Na6FeF8 in Immm | r2SCAN+U | electron effective mass 0.58 electron masses
Ca2Te3O8 in P-1 | DFT (r2SCAN) | electron effective mass 1.90 electron masses
Sr3NiScO6 (strontium nickel scandium oxide) in C2/c | r2SCAN+U | electron effective mass 4.40 electron masses
AsOCl in C2 | r2SCAN+rVV10 | electron effective mass 0.97 electron masses
C7H14INaO6 in C222_1 | r2SCAN+rVV10 | electron effective mass 1.30 electron masses
CaEr2S4 (calcium erbium sulfide) in Pnma | DFT (r2SCAN) | electron effective mass 0.48 electron masses
KCuPdO2 (potassium copper palladium oxide) in Imma | DFT (r2SCAN) | electron effective mass 2.10 electron masses
CaSn3S4 (calcium tin sulfide) in Pm | r2SCAN+rVV10 | electron effective mass 0.23 electron masses
NaLi2AcAs2 (sodium lithium actinium arsenide) in P-3m1 | DFT (r2SCAN) | electron effective mass 0.53 electron masses
C6H5O3N in P2_1 | r2SCAN+rVV10 | electron effective mass 3.40 electron masses
Na6PdCl8 in Fm-3m | DFT (r2SCAN) | electron effective mass 3.90 electron masses
K4NaF5 (potassium sodium fluoride) in R-3m | DFT (r2SCAN) | electron effective mass 0.56 electron masses
Sr2Pb2YCu3O8 in Pmna | DFT (r2SCAN) | electron effective mass 0.94 electron masses
KBaAs (potassium barium arsenide) in P6_3/mmc | r2SCAN+rVV10 | electron effective mass 0.36 electron masses
Ag2BeSiS4 in I-4 | DFT (r2SCAN) | electron effective mass 0.28 electron masses
Rb3K4O2I3 in Immm | r2SCAN+rVV10 | electron effective mass 0.36 electron masses